Computed values

Tl2Te (P-3m1); r²SCAN; calculated electronic band gap 0.32 eV